crystal	system	theory	remark	result
pre-reaction complex of the gas-phase silylation IrCl3 + SiH4 → Ir(SiH3)Cl2 + HCl	spin multiplicity 3	ωB97X-D3(BJ)	-	d(Ir–Cl) for the bond broken by the reaction 2.22 angstrom; Ir-Cl MBO (bond broken on reaction) 1.02; d(H–Si) for the bond broken by the reaction 1.86 angstrom; H-Si MBO (bond broken on reaction) 0.32; Ir–Si separation for the bond created by the reaction 2.45 angstrom; Ir-Si MBO (bond formed on reaction) 0.68
reaction of IrCl(CO)3 with N2H4 to form Ir(NH2NH)(CO)3 and HCl in the gas phase	-	ωB97X-D3(BJ)	-	d(Ir-Cl) for the reacting bond of reactant 1 2.33 angstrom; Mayer bond order in reactant 1 of the Ir–Cl bond involved in the reaction 0.75; q_Hirshfeld(Ir) in the first reactant 0.00 e; bond distance d(H–N) (reactant 2, reacting bond) 1.02 angstrom; MBO(H–N) for the reacting bond in the second reactant 0.99
the reactant complex of the gas-phase abstraction IrCl3 + SiH3 → IrCl2 + SiH3Cl	quartet	ωB97X-D3(BJ)	-	d(Ir–Cl) for the bond broken by the reaction 2.31 angstrom; Ir-Cl MBO (bond broken on reaction) 0.86; Si–Cl separation for the bond created by the reaction 3.24 angstrom; Si-Cl MBO (bond formed on reaction) 0.09
gaseous IrClBr⁺	quintet, cation of: bromochloroiridium	ωB97X-D3(BJ)	a ground state's spin is unsure	Ir–Cl distance 2.164 angstrom; Ir–Br distance 2.286 angstrom; Br–Ir–Cl angle 170 degrees